When trigonal SnPd2Te6 (P-3m1, no. 164) is calculated with r2SCAN meta-GGA, the mean atomic volume is 27 Å³ per atom.